Calculated properties

Within r2SCAN, with independent particles, α-lanthanum metaborate (gap: own, wavelength: 365, pitch: 164, height: 292) is found to have a thin-film refractive index (n) at λ = 365 nm of 1.85 and a film extinction coefficient at 365 nm of 0.00.
Within PBEsol, with independent particles, TbTi2Ga4 [I4/mmm] (gap: HSE06, wavelength: 365, period: 100, width: 30, height: 150) is found to have a thin-film refractive index (n) at λ = 365 nm of 2.87 and a film extinction coefficient at 365 nm of 2.36.
SrZn2Sb2 [P-3m1, trigonal] (gap: HSE06, wavelength: 365, period: 100, width: 30, height: 200) was studied in r2SCAN, with independent particles, where its thin-film refractive index (n) at λ = 365 nm equals 3.46 and its film extinction coefficient at 365 nm equals 2.96.
MgTiIn2 [P4/mmm, tetragonal] (gap: HSE06, wavelength: 365, period: 100, width: 30, height: 150) was studied in PBEsol, with independent particles, where its thin-film refractive index (n) at λ = 365 nm equals 3.35 and its film extinction coefficient at 365 nm equals 3.49.
Within r2SCAN, with independent particles, B1 yttrium(III) nitride (gap: own, wavelength: 365, period: 100, width: 30, height: 150) is found to have a thin-film refractive index (n) at λ = 365 nm of 2.58 and a film extinction coefficient at 365 nm of 0.90.
CoNiSi4 [R-3m] (gap: HSE06, wavelength: 365, period: 100, width: 30, height: 150) was studied in PBEsol, with independent particles, where its thin-film refractive index (n) at λ = 365 nm equals 3.21 and its film extinction coefficient at 365 nm equals 2.21.
LuY3N4 [Cmmm, orthorhombic] (gap: own, wavelength: 365, period: 100, width: 30, height: 150) was studied in r2SCAN, with independent particles, where its thin-film refractive index (n) at λ = 365 nm equals 2.60 and its film extinction coefficient at 365 nm equals 0.92.
Within PBEsol, with independent particles, Sc4GeTe3 [Cmmm, orthorhombic] (gap: HSE06, wavelength: 365, period: 100, width: 30, height: 150) is found to have a thin-film refractive index (n) at λ = 365 nm of 3.18 and a film extinction coefficient at 365 nm of 1.87.
Bi2O2Te [I4/mmm] (gap: own, wavelength: 365, period: 100, width: 30, height: 150) was studied in r2SCAN, with independent particles, where its thin-film refractive index (n) at λ = 365 nm equals 3.51 and its film extinction coefficient at 365 nm equals 2.34.
fingerite (Cu11V6O26) (gap: own, wavelength: 365, period: 100, width: 30, height: 150) was studied in r2SCAN+U, with independent particles, where its thin-film refractive index (n) at λ = 365 nm equals 2.80 and its film extinction coefficient at 365 nm equals 0.61.
Within r2SCAN+rVV10 with the gap of G0W0@r2SCAN, with independent particles, stannite Cu2CdGeTe4 (gap: G0W0, wavelength: 365, period: 100, width: 30, height: 150) is found to have a thin-film refractive index (n) at λ = 365 nm of 3.18 and a film extinction coefficient at 365 nm of 1.54.
Within r2SCAN+U, with independent particles, FeVMoO7 [P-1, triclinic] (gap: own, wavelength: 365, period: 100, width: 30, height: 150) is found to have a thin-film refractive index (n) at λ = 365 nm of 2.79 and a film extinction coefficient at 365 nm of 0.50.
C14 Laves phase HfCr2 (gap: HSE06, wavelength: 365, period: 100, width: 30, height: 150) was studied in r2SCAN, with independent particles, where its thin-film refractive index (n) at λ = 365 nm equals 2.65 and its film extinction coefficient at 365 nm equals 3.45.
Within r2SCAN, with independent particles, TlNi3O6 [Cmcm, orthorhombic] (gap: own, wavelength: 365, period: 100, width: 30, height: 150) is found to have a thin-film refractive index (n) at λ = 365 nm of 2.37 and a film extinction coefficient at 365 nm of 1.69.
Within PBEsol, with independent particles, V2NH [R-3m] (gap: HSE06, wavelength: 365, period: 100, width: 30, height: 150) is found to have a thin-film refractive index (n) at λ = 365 nm of 2.27 and a film extinction coefficient at 365 nm of 3.83.
Within r2SCAN, with independent particles, HoFe2Al [R-3m, rhombohedral] (gap: HSE06, wavelength: 365, period: 100, width: 30, height: 150) is found to have a thin-film refractive index (n) at λ = 365 nm of 1.91 and a film extinction coefficient at 365 nm of 2.48.
Within r2SCAN, with independent particles, Tb4GeSi3 [Pmm2] (gap: HSE06, wavelength: 365, period: 100, width: 30, height: 225) is found to have a thin-film refractive index (n) at λ = 365 nm of 2.96 and a film extinction coefficient at 365 nm of 2.44.
Within r2SCAN, with independent particles, Mg2MnPd6 [Pnma, orthorhombic] (gap: HSE06, wavelength: 365, period: 100, width: 30, height: 150) is found to have a thin-film refractive index (n) at λ = 365 nm of 1.76 and a film extinction coefficient at 365 nm of 2.55.
Within r2SCAN, with independent particles, Y5Re2O12 [C2/m] (gap: own, wavelength: 365, period: 100, width: 30, height: 150) is found to have a thin-film refractive index (n) at λ = 365 nm of 2.45 and a film extinction coefficient at 365 nm of 0.21.
Y4ZnGa3 [Imm2, orthorhombic] (gap: HSE06, wavelength: 365, period: 100, width: 30, height: 150) was studied in r2SCAN, with independent particles, where its thin-film refractive index (n) at λ = 365 nm equals 2.30 and its film extinction coefficient at 365 nm equals 1.50.
Within r2SCAN with the gap of VASP's r2SCAN, with independent particles, Ba5V5O14 [P-3m1, trigonal] (gap: own, wavelength: 365, period: 100, width: 30, height: 150) is found to have a thin-film refractive index (n) at λ = 365 nm of 2.23 and a film extinction coefficient at 365 nm of 0.11.
half-Heusler TiFeSb (gap: HSE06, wavelength: 365, period: 100, width: 30, height: 200) was studied in r2SCAN+rVV10, with independent particles, where its thin-film refractive index (n) at λ = 365 nm equals 3.43 and its film extinction coefficient at 365 nm equals 2.71.
Ba3In [P63/m] (gap: HSE06, wavelength: 365, period: 100, width: 30, height: 150) was studied in PBEsol, with independent particles, where its thin-film refractive index (n) at λ = 365 nm equals 1.13 and its film extinction coefficient at 365 nm equals 2.37.
Within r2SCAN, with independent particles, ErV3Co3Sn6 [P6mm] (gap: HSE06, wavelength: 365, period: 100, width: 30, height: 150) is found to have a thin-film refractive index (n) at λ = 365 nm of 3.31 and a film extinction coefficient at 365 nm of 2.56.
Within PBEsol, with independent particles, ScCu4Hg [F-43m, cubic] (gap: HSE06, wavelength: 365, period: 100, width: 30, height: 150) is found to have a thin-film refractive index (n) at λ = 365 nm of 2.13 and a film extinction coefficient at 365 nm of 2.63.
Pd2CrSe4 [C2/m, monoclinic] (gap: HSE06, wavelength: 365, period: 100, width: 30, height: 150) was studied in r2SCAN, with independent particles, where its thin-film refractive index (n) at λ = 365 nm equals 1.95 and its film extinction coefficient at 365 nm equals 2.08.
HfGeSe [P4/nmm, tetragonal] (gap: HSE06, wavelength: 365, period: 100, width: 30, height: 225) was studied in r2SCAN, with independent particles, where its thin-film refractive index (n) at λ = 365 nm equals 3.57 and its film extinction coefficient at 365 nm equals 2.02.
Within PBEsol, with independent particles, YCu2Si2 [I4/mmm, tetragonal] (gap: HSE06, wavelength: 365, period: 100, width: 30, height: 150) is found to have a thin-film refractive index (n) at λ = 365 nm of 2.58 and a film extinction coefficient at 365 nm of 2.53.
Within PBEsol, with independent particles, Ni3Be2Si [P-3m1] (gap: HSE06, wavelength: 365, period: 100, width: 30, height: 150) is found to have a thin-film refractive index (n) at λ = 365 nm of 2.13 and a film extinction coefficient at 365 nm of 1.62.
MnV2TeO7 [P-1, triclinic] (gap: own, wavelength: 365, period: 100, width: 30, height: 150) was studied in r2SCAN, with independent particles, where its thin-film refractive index (n) at λ = 365 nm equals 2.29 and its film extinction coefficient at 365 nm equals 0.43.
Within r2SCAN with the gap of G0W0@r2SCAN, with independent particles, NaNbO2 [P63/mmc] (gap: G0W0, wavelength: 365, period: 100, width: 30, height: 150) is found to have a thin-film refractive index (n) at λ = 365 nm of 3.21 and a film extinction coefficient at 365 nm of 1.03.
Ni3(PO4)(P2O7) [P2_1/c, monoclinic] (gap: HSE06, wavelength: 365, period: 100, width: 30, height: 150) was studied in r2SCAN with the gap of HSE06, with independent particles, where its thin-film refractive index (n) at λ = 365 nm equals 1.88 and its film extinction coefficient at 365 nm equals 0.22.